Simulation summary

- clean Si(111)-2×2 with adatoms, reaction BCl3(g) → BCl2* + Cl* (dissociative adsorption; BCl2 goes to the Si rest atom and Cl to the Si adatom) at an adatom and the nearest rest atom (bare Si and bare Si), 1.54 nm² cell: r2SCAN+rVV10 TS bond length of the new B-Si bond 2.06 Å, TS bond length of the new Cl-Si bond 2.48 Å, TS bond length of the scissile B-Cl bond 2.10 Å
- amorphous indium gallium zinc oxide with an atomic ratio of In:Ga:Zn = 2:2:1, Zn atom (bonded to 4 O at 1.91 to 2.06 Å), no defects, quench #5: HSE06 on r2SCAN geometries (remark: such values missed their lab check; a learned potential made the glass) ⁶⁷Zn C_Q 15.2 MHz
- β-Si3N4 (P63/m), interstitial Si, charge +2: DFT-r2SCAN atoms-in-molecules (AIM) charge of one silicon atom 0.0 Å from the defect's center 1.30 e, q_Bader(N) averaged over 2 atoms 2.1 Å from the defect center -2.32 e, q_Bader(N) averaged over 2 atoms 2.5 Å from the defect center -2.27 e, atoms-in-molecules (AIM) charge of one silicon atom 2.6 Å from the defect's center 3.06 e, atoms-in-molecules (AIM) charge of one silicon atom 2.7 Å from the defect's center 3.07 e, atoms-in-molecules (AIM) charge of one silicon atom 2.8 Å from the defect's center 3.07 e
- yttrium-doped Hf0.5Zr0.5O2 in the polar Pca2_1 phase, Y on 6.25% of cation sites with compensating V_O on 1.56% of O sites, uniform switching through the tetragonal structure, (001) film, ε_biax = +1%, one quasirandom Hf15Zr15Y2O63 cell: r2SCAN+rVV10 (remark: not checked against measurements; the tetragonal structure is no minimum here, so the path may pass by others) energy barrier for polarization reversal 50.1 meV per formula unit, energy of the switched state referenced to the as-built state, dopants staying on the same sites 15.6 meV per formula unit, switched charge density along c divided by two (P_s) 45.5 μC cm⁻²
- boron arsenide (BAs) (F-43m), extrinsic Frank partial, 1/3⟨111⟩ partial dislocation, line along ⟨110⟩, fault in the (111) plane, core configuration of lowest energy found, periodic dipoles with 17 Å between cores: DFT-r2SCAN (remark: not checked against measurements; the cell has little or no gap, so it may not be converged) smallest B-As bond distance at the As core of the dislocation 1.97 Å, longest B–As bond length in the As dislocation core 2.37 Å, shortest As-As bond length at the As core 2.39 Å, d_max(As–As) at the As core 2.56 Å
- F_O in amorphous In-Ga oxide (In:Ga = 1:5), O site, originally CN = 3 with r(O–Ga) = 1.83, 1.95, 1.95 Å, E_C − E_F = 0, w.r.t. ½F2 and ½O2: HSE06 (relaxed in HSE06) (remark: a learned potential made the glass; not checked against measurements; one site in one model) E_f (q = +1) -0.49 eV, E_f (q = -1) 0.64 eV
- a free-standing (-101) film of 8 cation layers cut from monoclinic (P21/c) HfO2, with 4 H2O taken up on each face per 35 Å² cell: r2SCAN+rVV10 (remark: not checked against measurements; some molecules are loosely bound and turn easily; sensitive to the arrangement of H; the k-mesh can miss a band edge) electron affinity (EA) based on the bulk conduction band edge, averaged over the top and bottom surfaces 1.54 eV
- gas-phase dissociation Hf(vinyl)(OMe)3 → Hf(OMe)3 + C2H3: B2GP-PLYP-D3(BJ)//ωB97X-D3(BJ) (remark: not checked against measurements) bond dissociation energy at 0 K 3.77 eV
- hydrolytic cleavage of the Si–O bond in a SiF3-OGe(OH)3 cluster representing the oxide of SiGe in water, associative pathway in pure water, 3 extra explicit H2O: ωB97M-V/SMD//B3LYP-D4 (remark: this method missed its lab check; the change with temperature is unreliable) activation free energy at 80 °C (largest rise from the reactants or any earlier minimum) 37.3 kJ/mol, log10(k_Eyring/s⁻¹) per bond at 80 °C in pure water 7.4, activation free energy at 160 °C (largest rise from the reactants or any earlier minimum) 52.8 kJ/mol, log10(k_Eyring/s⁻¹) per bond at 160 °C in pure water 6.6
- hexagonal La2O3 (P-3m1), Bi on La's site: DFT-HSE06 (remark: this charge state isn't settled) r_min(Bi–O), charge state q = -4 2.41 Å, Bi dopant offset from the lattice site at q = -4 0.81 Å
- isolated neutral Kr–Nb atom pair, lowest electronic state found, relative to the separated-atom limit: scalar-relativistic PBE0 (remark: not checked against measurements) E_int at R = 0.7 Å 721.6 eV, E_int at R = 0.8 Å 455.0 eV, E_int at R = 0.9 Å 296.1 eV, E_int at R = 1 Å 195.6 eV, E_int at R = 1.1 Å 130.7 eV, E_int at R = 1.2 Å 88.20 eV
- CH3C(CH2)CH3 on Mo(110): detailed balance with unit sticking on r2SCAN+rVV10//rev-vdW-DF2 (remark: the same calculation in rev-vdW-DF2 missed its lab check on binding energies) log10 k_des(200 °C) in s⁻¹ -1.8, log10 k_des(300 °C) in s⁻¹ 1.6, log10 k_des(400 °C) in s⁻¹ 3.9
- polar o-phase of Hf0.5Zr0.5O2 (Pca2₁), uniform switching through the tetragonal structure, (111) film, ε_biax = -1%, one quasirandom Hf16Zr16O64 cell: DFT-r2SCAN (remark: not checked against measurements) energy barrier for polarization reversal 60.7 meV per formula unit, switched charge density along c divided by two (P_s) 54.2 μC cm⁻²
- Si0.5Ge0.5(100)-(2×1), with one F on each dimer atom, etch step (*Si)2GeF2 + HF(g) → (*Si)GeF3 + *SiH (HF breaking the Ge-Si back bond; once the site has reacted with 1 F2), at a site where one Ge atom starts bonded to F at 1.72, F at 1.77, Si at 2.39, Si at 2.40 Å, 1.22 nm² cell: HSE06-D3(BJ)//r2SCAN+rVV10 (remark: not checked against measurements; one random arrangement of the alloy) initial-state adsorption energy E_ads (negative values indicate binding) -0.42 eV, reaction energy with the separated reactants as the zero of energy -0.08 eV
- ZrN (Fm-3m), Ni on N's site, rich limits set by the pure elements or spontaneous vacancies, ignoring other compounds: PBEsol on r2SCAN geometries (remark: not checked against measurements) solution energy of Ni under Zr-rich conditions, relative to bulk Ni 1.50 eV, solution energy of Ni under N-rich conditions, relative to bulk Ni 4.47 eV
- elementary step CH3N(CH3)CH2C(CH2)O* + * → CH3N(CH3)CHC(CH2)O* + H* on Cu(111): optB88-vdW//rev-vdW-DF2 (remark: not checked against measurements) reaction energy for separately adsorbed reactants and products 0.45 eV
- gaseous TiCl4(NMe3), name: tetrachloro(trimethylamine)titanium: binary-encounter-Bethe (BEB) theory on Hartree-Fock orbitals with an ωB97M-V threshold (remark: not checked against measurements; Hartree-Fock's electronic state may differ from DFT's) maximum of the total ionization cross section σ_ion(E) for electron collisions 25.0 Å², electron energy at the ionization cross section maximum 75 eV
- IGZO (InGaZnO4) (P2/m), Pt interstitial, cation-ordered structure, lowest-energy configuration along the migration path: DFT-HSE06 (remark: a rival form or path lies close; not checked against measurements) relaxation volume in charge state +2 with the Fermi level at the valence band maximum 25.3 Å³, relaxation volume for q = +2, E_F at the CBM 32.7 Å³
- dried amorphous SiO2 surface exposing strained Si sites (free OH density 1.4 nm⁻²), reaction RuO4 → RuO3* + O* (opening one of the surface's Si-O bonds), simulation cell cross-section 1.45 nm²: r2SCAN+rVV10 (remark: not checked against measurements; one patch of a glass that a learned potential made; the slab has a lower form) E(adsorbed products) − E(separated reactants), with the surface annealed -0.79 eV
- aqueous-phase Si–H scission of SiHF2-H by the OH⁻ ion, 3 additional explicit H₂O, etchant at 1 mol L⁻¹, associative reaction path: ωB97M-V/SMD//B3LYP-D4 (remark: this method missed its lab check; no saddle was found, so a constrained structure stands in for it) Gibbs free energy of the first transition state (Si-O bond formation and H transfer) relative to the separated reactants at 25 °C 32.0 kJ/mol, G_rel of TS3 (Si–O formation + H transfer, 25 °C, zero at isolated reactants) 11.8 kJ/mol
- gas-phase dissociation SnCl2(OtBu) → SnCl(OtBu) + Cl: PBE0-D3(BJ)//ωB97X-D3(BJ) (remark: not checked against measurements) bond dissociation energy at 0 K 1.93 eV
- titanium disilicide (TiSi2) (Fddd), titanium atoms randomly occupying silicon lattice sites, 11.9 defects per 100 lattice sites, i.e. 18% of the Si sublattice, static lattice, directionally averaged: LDA + Kubo-Greenwood on PBEsol geometries (remark: not checked against measurements; a cell changed shape, which a film might not allow) residual electrical resistivity 167 micro-ohm cm, specific residual resistivity of the defects ρ_0/c 14 μΩ cm per % of sites
- low-k organosilicate glass (SiCOH) with a 2:3 CH3:Si ratio (Si27C18O45H54 supercell), reaction Si-CH3 + HCl → Si-Cl + CH4 of one molecule with one Si-CH3 bond, a single 1.83 Å bond, picked for its low TS energy, between the attacked Si (bound to 3 O, 1 C) and the leaving C (bound to 3 H, 1 Si, angles to the bond 111°, 111°, 111°): rev-vdW-DF2 on r2SCAN+rVV10 geometries (remark: the same calculation in r2SCAN+rVV10 missed its lab check on reaction energies; the glass is a bond-switching model) reaction energy (relative to the gas-phase molecule and pristine glass, by-product in the gas phase, negative if exothermic) -0.84 eV
- Co(CH2CHCH2)(CO)* → Co(CH2CHCH2)* + CO* on Co(0001): optB88-vdW//rev-vdW-DF2 (remark: the same calculation in rev-vdW-DF2 missed its lab check) activation energy from the adsorbed reactant 0.10 eV
- AlN(10-10) fully covered with Al-NH2 and N-H groups (one NH2 per top Al, one H per top N), surface N atom (bonded to 3 Al, and to Al of the adsorbate; 1.7 Å below the adsorbate-free surface's top heavy atom) beside the adsorbed product of the step N-AlEt2* + NH3 → N-AlEt(NH2)* + C2H6 (earlier: AlEt3 monomer binds at N-H and loses Et as C2H6), surface concentration Γ = 1.08 nm⁻²: r2SCAN on r2SCAN+rVV10 geometries (remark: the product may have lower forms) Bader charge on N in the ground state -2.41 e, Bader charge on N in the core-hole state, including the charge of the hole -1.77 e
- amorphous In-Ga-Zn oxide (In:Ga:Zn = 4:2:3), O atom (bonded to 2 In and 1 Ga at 1.80 to 2.24 Å), defect-free, quenched sample 3: DFT-r2SCAN (remark: such values missed their lab check; a learned potential made the glass) ¹⁷O QCC (C_Q) 4.92 MHz, EFG asymmetry parameter η 0.41
- surface reaction cyclo[CH2CH2CH2CHCH](ads) → cyclo[CH2CH2CHCHCH](ads) + H(ads) on Ru(10-15): RPBE//rev-vdW-DF2 (remark: not checked against measurements) reaction energy for separately adsorbed reactants and products -0.35 eV
- wurtzite AlN with Si on an Al site and C on an N site, paired, at the 180° domain wall on (21-30), kinked IDB*, kink spacing 2½ cells, migrating by kink motion, charge state 0, defect at fractional coordinates (0.333, 0.667, 0) and (0.333, 0.667, -0.5) of the nonpolar parent cell, one defect per 82 Å² of wall: r2SCAN on r2SCAN+rVV10 geometries (remark: not checked against measurements) defect–wall interaction energy, with attraction counted as positive 0.106 eV, abs(ΔE) between the two domains 0.760 eV
- fluorinated anatase TiO2(101), with 5.2 terminal F and 5.2 bridging F per nm², surface Ti atom (bonded to 5 O and F; 2.8 Å below the surface's top heavy atom; one of 6 alike): HSE06 ΔSCF on r2SCAN+rVV10 geometries (remark: its lab check passed, but had no case like this; its calibration, in a metal, may not carry over; functionals disagree widely; less sure for a transition metal in a compound) Ti 2p3/2 XPS binding energy on the vacuum scale with single-line experimental calibration 465.80 eV
- argutite (germanium dioxide), N-on-O substitution, zero charge, 1 unpaired e⁻, directional avg.: PBEsol (partly with r2SCAN force constants) + T-matrix and Boltzmann transport (remark: the same calculation in r2SCAN missed its lab check; leaves out scattering by the defect's spin or reorientation) 300 K lattice thermal conductivity at a defect density of 1E17 cm-3 44.9 W/m·K, k_L (300 K, defect conc. 1e18 cm⁻³) 44.9 W/m·K, lattice heat conductivity for 1 × 10¹⁹ defects per cubic centimeter at 300 K 44.8 W/m·K, lattice thermal conductivity κ_L (300 K, 1e20 defects/cm³) 43.4 W/m·K, phonon thermal conductivity at 300 K and a defect density of 1 × 10²¹ cm⁻³ 34.9 W/m·K
- elementary step SiF2CH3* + * → SiFCH3* + F* on TaSi2(10-12) with Si termination: optB88-vdW//rev-vdW-DF2 (remark: the same calculation in rev-vdW-DF2 missed its lab check; the saddle has no imaginary mode on a rigid slab; the top lies below the separated reactants or products) activation energy from the adsorbed reactant 0.21 eV
- SiHI2 adsorbed on Si-terminated ZrSi2(021) (axes c < a < b): r2SCAN+rVV10//rev-vdW-DF2 (remark: the same calculation in rev-vdW-DF2 missed its lab check) E_f [HI(g)/SiH4(g)/H2(g) reference] -2.84 eV